Simulation summary

Calculations on Sc2Fe3Cu in P63/mmc with DFT-r2SCAN yield an ω_p of 3.12 eV, a r.m.s. Fermi speed of 2.95 ×10⁵ m/s, a resistivity–mean free path product (ρλ) of 18.0 ×10⁻¹⁶ Ω m², a minimum plasma energy ħω_p of 3.05 eV, a ħω_p (max) of 3.25 eV and a resistivity–mean free path product along the best axis of 17.1 ×10⁻¹⁶ Ω m². Calculations on CdN₂H₆F₂ in C2/m, #12 with DFT-HSE06 yield a theoretical bandgap energy of 5.30 eV. With r2SCAN+rVV10 shifted to the HSE06 gap, we obtain for CsNaTlBr3 in P21/m a direct absorption onset at α = 1 μm⁻¹ of 4.38 eV, a theoretical absorption onset relative to the band gap of 0.03 eV, a direct absorption onset at α = 10 μm⁻¹ of 4.58 eV, a direct optical absorption coefficient α at λ = 589 nm of 0.00 per μm and a theoretical maximum power conversion efficiency of a 0.5 μm thick solar cell from direct absorption of 0.0 %. Calculations on K2Hg3Sn2S8 in Aea2 with r2SCAN+rVV10 yield an effective hole mass parallel to b of 0.73 m_0, a hole effective mass along a of 1.1 m_0 and a hole eff. mass (c direction) of 1.2 m_0.